Compound & Symmetry & System & Method & Remark & Hf-177 isotropic HFCC [MHz] & Dipolar ¹⁷⁷Hf hyperfine coupling constant T (A∥ = a_iso + 2T) [MHz] \\
\hline
monoclinic HfO2 & P21/c & Ti on Hf's site next to Zr on Hf's site, charge +1, spin 1/2, about C1 symmetry, nucleus: Hf with 7 O at 2.03 to 2.27 Å, 2.27 Å from the atom with the most spin & DD-PBE0 on HSE06 geometries & hardly checked against measurements for such a metal; the isotropic part lacks core polarization & -12.3 & -0.58 \\